zinc-blende InP, (110) facet, t_film = 18.7 Å / GW (G0W0 from PBEsol) / theoretical band gap: 1.5 eV; vs expt.: bulk InP (F-43m): band gap = 1.29 eV (298 K)
Sc2CuS (scandium copper sulfide) in Cmcm, (110) facet, t_film = 10.5 Å / DFT-HSE06 / theoretical band gap: 0.0 eV